Calculated properties

Crystal; Case; Functional; Average volume per atom [Å^3/atom]
rocksalt CeSb; (001) in-plane biaxial strain of +1%; DFT (PBEsol); 31.2